According to HSE06 hybrid DFT, interstitial Zn (Zn_i) in zincblende AlP (space group F-43m) (net charge +2 e) has a Zn self-force constant (same in all directions) of 6.7 eV/Å².